Compound; Case; Theory; Remark; Reaction energy (each species adsorbed separately) [eV]
C–C scission C2(a) → 2 C(a) on the Mo(110) slab; -; optB88-vdW//rev-vdW-DF2; not checked against measurements; 0.21
reaction RuO(cymene)* → Ru(cymene)* + O* on Ru(10-15); cymene: p-cymene; RPBE//rev-vdW-DF2; "this method puts whole depositions too far uphill; a bond is so stretched that an adsorbate may be little more than its pieces"; -0.58